compound; symmetry; system; functional; remark; result
amorphous In-Zn mixed oxide with a molar In-to-Zn ratio of 2:1; -; "metal with a share of the trapped electrons at interstitial H (charge -1; with two electrons trapped on metals)"; HSE06 on r2SCAN geometries; "such values missed their lab check, which had only other elements; a learned potential made the glass; most sites may ionize in a larger cell; some sites aren't minima in HSE06; most sites include a lasting rearrangement of the glass; most sites are probably less stable than at charge +1"; 7-site mean of the magnitude of C_Q = eQV_zz/h for In-115 bound to 5 O 176 MHz
aluminium nitride; -; defect pair of a Ti atom occupying an Al lattice site and a Si atom occupying an Al lattice site (Ti_Al–Si_Al), charge -1, spin 3/2, about C1 symmetry, nucleus: Ti with 4 N at 2.07 to 2.24 Å, part of the defect and with the most spin; HSE06 hybrid DFT; not checked against measurements; "⁴⁷Ti QCC 24.7 MHz; EFG asymmetry parameter η 0.70"
alpha-Al2O3; R-3c; F on O's site, charge -1, F relaxed off the site, like an interstitial beside a vacancy; r2SCAN + T-matrix; "not checked against measurements; the defect's scattering is probably a little low; a charged defect's resonance can depend on the cell's size"; lowest resonant phonon-scattering frequency, sharp or broad, from the scattering phase shifts 3.1 THz
AlSb (F-43m) with Mg replacing 1.56% of the Al atoms (2.7×10²⁰ cm⁻³); -; ordered neutral dopants, r2SCAN+rVV10 lattice parameters of the pristine host, spin-orbit coupling neglected; TASK on r2SCAN geometries; not checked against measurements; "energy separation of the L valley from the lowest conduction band minimum in the undoped crystal 0.373 eV; doping-induced shift of the L valley relative to the conduction band edge -0.003 eV; Γ-valley offset from the conduction band edge in the undoped material 0.956 eV; change in Γ-valley energy upon doping, measured from the conduction band edge -0.041 eV"